{"compound": "tantalum tungsten boride Ta2WB2", "space_group": "P4/mbm", "method": "PET-OMAD", "isochoric thermal pressure coefficient γV (ML potential, 300 K) [MPa/K]": 4.67}
{"compound": "Pb4SBr6", "space_group": "Cm", "method": "r2SCAN+rVV10", "formation energy [eV per atom]": -1.0}
{"compound": "BeSiF6", "space_group": "Imm2", "method": "r2SCAN", "formation energy [eV per atom]": -3.3}
{"compound": "Mo4S8I", "space_group": "P2/m", "method": "r2SCAN+rVV10, from the Fermi surface", "direction-averaged plasma frequency [eV]": 2.31}
{"compound": "monoclinic GaTe", "space_group": "C2/m", "method": "HSE06", "calculated bandgap [eV]": 1.7, "experimental value": "band gap 1.69 eV (298 K)"}
{"compound": "vanadium zinc carbide V2ZnC", "space_group": "R-3m", "method": "r2SCAN", "total magnetic moment per atom [Bohr magnetons per atom]": 0.0}
{"compound": "YNi2Si2", "space_group": "I4/mmm", "method": "r2SCAN", "calculated bandgap [eV]": 0.0}
{"compound": "yttrium tin fluoride YSnF", "space_group": "P4/nmm", "method": "PBEsol", "formation energy [eV per atom]": -1.9}